formula	symmetry	system	method	remark	result
rhombohedral ordered In0.75Al0.25P0.875Sb0.125	R3m	neutral Sb-on-In antisite (Sb_In) (site 4 of 6), 48-atom supercell, elemental reference states	DFT (r2SCAN)	-	defect formation energy 1.51 eV
cubic ordered Hf0.5Zr0.5Zn2	F-43m	Al-on-Zn substitution (Al_Zn), on 1 of 16 sublattice sites	r2SCAN+SOC	-	substitution energy E_sub -0.59 eV
MgIn3Sn2	-	(010) film, about 14 Å thick (on the ordered crystal's own axes), with Ge for the outermost Sn	DFT-LDA	-	theoretical band gap 0.00 eV
D011 NiAl3	-	Hg-on-Al substitution (Hg_Al) (3-fold site), on 1 of 24 sublattice sites	DFT-LDA	-	electronic density of states near the Fermi level (within about 0.4 eV) 0.303 states/eV per atom
cubic TaFe4In	F-43m	-	TPSS	-	electronic density of states near the Fermi level (within about 0.4 eV) 0.735 states/eV per atom; degree of spin polarisation around E_F -0.16 %; highest spin moment of any atom 1.930 μB
Ba3Cr2S6	R-3c	As substituting for S, 1 in 24	DFT (PBEsol)	not the ground state	theoretical width of the largest electronic gap close to E_F 0.329 eV; theoretical HOMO-LUMO energy gap ΔE_HL 0.329 eV
BaCaZnAs2	Cmc21	(110) surface, 16.7 Å film	HSEsol	-	theoretical minimum direct energy gap 1.405 eV
monoclinic HfNb2Te6	C2/m	-	r2SCAN+D3(BJ)	-	volume per atom 27.5 Å^3/atom
SrAgO2	P4/mmm	Au substituting for Ag, 1 in 8	SG4	-	electronic density of states near the Fermi level (within about 0.4 eV) 0.140 states/eV per atom
rhombohedral GeSi6C(11-20) surface	R3m	film 3.7 angstroms in thickness	r2SCAN+SOC	-	theoretical band gap 0.68 eV
triclinic Ba4Sr4Ca5	P-1	neutral Sr-on-Ca antisite (Sr_Ca) (next to 4 Ba and 8 Ca), cell size N_atoms = 26	DFT (PBEsol)	-	electronic density of states near the Fermi level (within about 0.4 eV) 1.593 states/eV per atom
monoclinic Cu3InO6	C2/m	Hg-on-Cu substitution (Hg_Cu) (4-fold site), on 1 of 9 sublattice sites	DFT (PBEsol)	doubtful: two programs disagree under PBEsol	total magnetization of the cell 0.977 μB; highest spin moment of any atom 0.384 μB
Ti3MoRh2	P-3m1	Ag substituting for Rh (next to 8 Ti), 1 in 12	BEEF-vdW	-	electronic density of states near the Fermi level (within about 0.4 eV) 0.646 states/eV per atom
VPd3	-	film, in (111) orientation,, ≈11 Å thick, Pd → Ni substitution at the outermost Pd sites	DFT (r2SCAN)	doubtful: the cell isn't fully relaxed	work function φ 4.48 eV
hexagonal BaRh2In(10-10) surface	P6_3/mmc	film 4.0 angstroms in thickness	HISS	-	work function φ 2.55 eV
Mg2Si	Pnma	Ca substituting for Mg (13-fold site), 1 in 32	DFT-LDA	doubtful: it includes the strain energy of another functional's geometry	substitution energy E_sub -1.24 eV
orthorhombic MnAl6	-	Si-on-Al substitution (Si_Al) (site 2 of 3), 2.78% Si substitution	mBEEF	-	electronic density of states near the Fermi level (within about 0.4 eV) 0.285 states/eV per atom
triclinic CaGe2O5	-	B-on-Ge substitution (B_Ge) (site 1 of 3), on 1 of 8 sublattice sites	DFT-LDA	-	total magnetization of the cell 1 μB; highest spin moment of any atom 0.512 μB
Ta3Ni2	I4/mmm	(110) surface, 8.9 Å film	hybrid DFT (HSE06)	-	work function φ 4.68 eV
orthorhombic Ti5Co6Zn(001) surface	Immm	film 12.4 angstroms in thickness	DFT (PBEsol)	-	electronic density of states near the Fermi level (within about 0.2 eV) 0.734 states/eV per atom; highest spin moment of any atom 0.000 μB
Ti4GeC2Bi	P-6m2	(11-20) surface, 6.3 Å film	DFT (PBEsol)	-	electronic density of states near the Fermi level (within about 0.2 eV) 0.718 states/eV per atom
hexagonal Ti5In(10-10) surface	P-62m	film 8.7 angstroms in thickness	r2SCAN+SOC	-	theoretical band gap 0.00 eV
rhombohedral Hf3Zr2CN4	R3m	neutral Hf-site vacancy (V_Hf) (site 3 of 3), cell size N_atoms = 30	SOGGA	-	electronic density of states near the Fermi level (within about 0.4 eV) 0.220 states/eV per atom
WPt2Cu	P4/mmm	-	DFT (r2SCAN)	-	electronic density of states near the Fermi level (within about 0.4 eV) 0.478 states/eV per atom
tetragonal CaRh2GaSi	P4/nmm	-	DFT (r2SCAN)	-	electronic density of states near the Fermi level (within about 0.2 eV) 0.332 states/eV per atom
orthorhombic Ca2TiNi3As4	C222	Sb-on-As substitution (Sb_As) (site 2 of 3), on 1 of 12 sublattice sites	DFT (r2SCAN)	-	electronic density of states near the Fermi level (within about 0.4 eV) 0.460 states/eV per atom
orthorhombic AgS2TaO7	Cmcm	-	r2SCAN+D3(BJ)	-	volume per atom 13.5 Å^3/atom
orthorhombic RuCo4Ni	Amm2	-	WC	-	electronic density of states near the Fermi level (within about 0.2 eV) 1.187 states/eV per atom; degree of spin polarisation around E_F -20.31 %; highest spin moment of any atom 1.717 μB
B-Nb2O5	-	Re-on-Nb substitution (Re_Nb), on 1 of 8 sublattice sites	DFT (PBEsol)	-	total magnetization of the cell 2 μB
tetragonal Ag2CuTaTe4	P-42m	-	PET-OMat-S (machine-learned potential)	-	elastic modulus C44 7.88 GPa; Voigt-Reuss-Hill Poisson ratio ν_VRH 0.288; isotropic aggregate V_P 2.307 km s⁻¹; polycrystalline transverse sound velocity 1.259 km s⁻¹; Debye temperature from elastic constants 132.4 K
Mg2Ir5CuB2	P4/mbm	Zn substituting for Ir (4-fold site), 1 in 20	DFT (r2SCAN)	doubtful	electronic density of states near the Fermi level (within about 0.4 eV) 0.374 states/eV per atom
Pt3AgCu4	Pmm2	-	optPBE-vdW	-	formation energy -0.07 eV/atom